{"formula": "VMoCo6", "sg": "P4/mmm", "xc": "r2SCAN meta-GGA", "real part of the dielectric function at 633 nm": -4.2, "imaginary part of the relative permittivity at 633 nm": 52}
{"formula": "ScAuGa", "sg": "No. 187", "xc": "r2SCAN meta-GGA", "real part of the dielectric function at 633 nm": -0.33, "imaginary part of the relative permittivity at 633 nm": 20}
{"formula": "PtCu15Au4", "sg": "No. 123", "xc": "r2SCAN meta-GGA", "real part of the dielectric function at 633 nm": -11, "imaginary part of the relative permittivity at 633 nm": 11}
{"formula": "In7Al", "sg": "No. 225", "xc": "r2SCAN meta-GGA", "real part of the dielectric function at 633 nm": -46, "imaginary part of the relative permittivity at 633 nm": 15}
{"formula": "CaNiP2", "sg": "No. 119", "xc": "r2SCAN meta-GGA", "real part of the dielectric function at 633 nm": -1.8, "imaginary part of the relative permittivity at 633 nm": 6.9}
{"formula": "Mn4Co3Ni", "sg": "No. 123", "xc": "r2SCAN meta-GGA", "real part of the dielectric function at 633 nm": 7.1, "imaginary part of the relative permittivity at 633 nm": 16}
{"formula": "Mg3WRh4", "sg": "No. 123", "xc": "r2SCAN meta-GGA", "real part of the dielectric function at 633 nm": -6.4, "imaginary part of the relative permittivity at 633 nm": 17}
{"formula": "Hf3TiN", "sg": "No. 12", "xc": "r2SCAN meta-GGA", "real part of the dielectric function at 633 nm": 5.0, "imaginary part of the relative permittivity at 633 nm": 21}